At the r2SCAN-L level, SbBSe (space group R-3m) (+1.5% biaxial strain in the (0001) plane) shows a density of states within about 0.2 eV of the Fermi level of 0.138 states/eV per atom. According to PBEsol, BaIrO₄Sr (space group I4mm) (remark: doubtful) has a volume of 14.3 Å³ per atom. According to r2SCAN, O₈Ti₃V (space group Immm) has a volume of 10.2 Å³ per atom. According to HSE06, BaSrCo2Rh4In8 (space group P2/m) has a formation energy of -0.30 eV per atom. At the PBEsol+DMFT level, Fe₅Ga₄Si (space group P4/mmm) shows a largest lasting moment of a d shell in the paramagnet of 0.713 μB, a largest instantaneous moment of a d shell of 1.812 μB and a mass enhancement of the quasiparticles of 1.709. At the OFR2 level, TiW2NiSi4 (space group Pm) shows a computed band gap of 0.00 eV. At the r2SCAN level, Ba₂O₆SnTa (space group P4/mmm) shows a volume of 14.5 Å³ per atom. According to PET-OMat-S (machine-learned potential), Al4B3Sb7 (space group Imm2) (remark: without LO-TO splitting) has a highest zone-center phonon frequency of 515 cm⁻¹.